DFT results

With LAK, we obtain for monoclinic Co$_2$P$_2$O$_7$ (cobalt pyrophosphate) in P2$_1$/c, #14 a maximum local spin moment of 2.749 μ_B.
Calculations on tetragonal LaRu$_2$GeSi in I4mm, #107 with HSE06 yield an electronic DOS in a window of about ±0.2 eV centered on the Fermi energy of 0.310 states/eV per atom.
Calculations on RbPtO6I in P-31c with SevenNet-0 (machine-learned potential) yield a mean atomic volume of 17.2 A^3/atom.
With HSE06, we obtain for Zn3Bi2 in P-3m1 a calculated band-gap energy of 0.00 eV.
Calculations on HfZrTa2NbC5 in Imm2 (-3% biaxial strain in the (001) plane) with r²SCAN yield a unit-cell parameter a of 3.118 Å, a unit-cell edge length b of 4.406 Å, a cell parameter along the c axis of 16.38 Å, a crystal density of 11.58 g/cm3, a ⟨d$_{NN}$⟩ of 2.203 Å and a shortest Ta–neighbor distance in the first coordination shell of 2.203 Å.
Calculations on tetragonal CdHgBe$_2$S$_4$ in I-42m, #121 with MACE-MPA-0 (machine-learned potential) (remark: without LO-TO splitting) yield an ω$_{max}$(Γ) of 482 cm^-1.
Calculations on orthorhombic SrPdSi$_2$ in Cmcm, #63 with LDA yield an electronic DOS in a window of about ±0.2 eV centered on the Fermi energy of 0.444 states/eV per atom.
Calculations on trigonal Ge$_3$TeS$_3$Se$_2$ in P3m1, #156 with rev-vdW-DF2 yield a ΔE$_f$ of -0.18 eV atom⁻¹.